DFT results

| crystal | space group | case | theory | longest Si bond length in the first coordination shell [angstrom] | average transverse strain [%] |
|---|---|---|---|---|---|
| ZnSiO$_3$ | Cm | under uniaxial strain of -1% in the [001] direction | DFT (PBEsol) | 1.862 | 0.548 |